DFT results

Crystal, Theory, Remark, Distance to the nearest Al atom (at its lowest site) [Å], Height above the clean surface's outermost atom (at its lowest site) [Å], Bader charge (at its lowest site) [e], Magnitude of its Hirshfeld spin moment (at its lowest site) [μB]
a single Co adatom on Al(111) under 3% of biaxial compression, r2SCAN+rVV10, "the adatom is metastable, as it's lower once it enters or rearranges the surface; functionals disagree on its spin", 2.37, 1.68, -1.33, 1.92